Task: estimate the HSE06 result for a defect pair of an interstitial C atom and an interstitial O atom (C_{i}–O_{i}) in elemental silicon-I (charge +1, spin 1/2, about Cs symmetry, nucleus: Si with 1 O at 1.77 Å, 1 C at 1.82 Å and 3 Si at 2.32 to 2.59 Å, 1.82 Å from the atom with the most spin, mean of 2 alike) (remark: sensitive to the k-mesh; rough, as it's sensitive to the k-mesh; the isotropic part lacks core polarization).
Answer: isotropic hyperfine interaction with the ²⁹Si nucleus 40.0 MHz and anisotropic ²⁹Si hyperfine constant b (A∥ = a + 2b) 0.91 MHz